First-principles data

| Formula | Case | Theory | Nearest Ir neighbor distance of the W solute [Å] | Q$_{Bader}$(W solute) [e] | Voronoi volume of the W solute [Å3] |
|---|---|---|---|---|---|
| W at the Σ9 (221)[1-10] symmetric tilt grain boundary in fcc Ir | most stable site, one solute atom per 0.89 nm² | r²SCAN | 2.63 | 1.39 | 14.0 |